| formula | space group | case | functional | result |
|---|---|---|---|---|
| rutile-type ruthenia | - | pressure: 3 GPa | DFT (PBEsol) | product of resistivity and electron mean free path along the c direction 11.24 10⁻¹⁶ Ω m² |
| Ni2Al3 | P-3m1 | on the lattice of Pt2Al3 | DFT (PBEsol) | product of resistivity and electron mean free path along the c direction 21.62 10⁻¹⁶ Ω m² |
| hcp Mg | P63/mmc | - | DFT (PBEsol) | product of resistivity and electron mean free path along the c direction 8.941 10⁻¹⁶ Ω m² |
| beryllium | P6_3/mmc, No. 194 | pressure: 2.5 GPa | r2SCAN meta-GGA | product of resistivity and electron mean free path along the c direction 25.73 10⁻¹⁶ Ω m² |
| L12 TiPd3 | - | -1.6% strain applied along the [001] axis | r2SCAN meta-GGA | product of resistivity and electron mean free path along the c direction 31.00 10⁻¹⁶ Ω m²; E(ε) − E(0) 2.029 meV per atom; uniaxial normal stress (compression negative) -2.715 GPa |
| Au5Sn | R32, No. 155 | - | DFT (PBEsol) | product of resistivity and electron mean free path along the c direction 16.94 10⁻¹⁶ Ω m² |
| WMoN | I-4m2 | - | r2SCAN meta-GGA | product of resistivity and electron mean free path along the c direction 10.76 10⁻¹⁶ Ω m² |
| HfNbCN | P3m1, No. 156 | - | r2SCAN meta-GGA | product of resistivity and electron mean free path along the c direction 19.14 10⁻¹⁶ Ω m² |
| Pt2Al3 | P-3m1, No. 164 | -0.5% strain applied along the [0001] axis | DFT (PBEsol) | product of resistivity and electron mean free path along the c direction 27.19 10⁻¹⁶ Ω m²; E(ε) − E(0) 0.327 meV per atom; uniaxial normal stress (compression negative) -1.340 GPa |
| ZrMoC | I4_1md, No. 109 | in the unit cell of TiMoC | DFT (PBEsol) | product of resistivity and electron mean free path along the c direction 26.36 10⁻¹⁶ Ω m² |
| NbWGe4 | P4/mmm, No. 123 | - | DFT (PBEsol) | product of resistivity and electron mean free path along the c direction 42.38 10⁻¹⁶ Ω m² |
| L12 LaPd3 | Pm-3m | -1.2% biaxial strain in the (001) plane | DFT (PBEsol) | product of resistivity and electron mean free path along the c direction 18.32 10⁻¹⁶ Ω m²; E(ε) − E(0) 2.382 meV per atom; average in-plane stress (tensile positive) -2.087 GPa |